| Formula | System | Method | Remark | Electron affinity (from the bulk band edge, mean of both faces) [eV] |
|---|---|---|---|---|
| freestanding (111)-oriented monoclinic HfO₂ (P21/c) thin film with a thickness of 5 cation layers | with 1 HCl taken up on each face per 49 Å² cell | r²SCAN+rVV10 | not checked against measurements; sensitive to the arrangement of H; the k-mesh can miss a band edge | 3.57 |